{"compound": "TaNbW", "space_group": "C2/m", "method": "r²SCAN", "interband part of Im ε(ω) at a photon energy of 3 eV": 20, "interband part of Im ε(ω) at a photon energy of 5 eV": 21}
{"compound": "Ca₃Ge₂As₄", "space_group": "P2₁/c", "method": "r²SCAN", "mean Bader basin volume V_Bader of Ca [Å^3]": 14.6, "mean Bader basin volume V_Bader of Ge [Å^3]": 18.4, "mean Bader basin volume V_Bader of As [Å^3]": 35.2}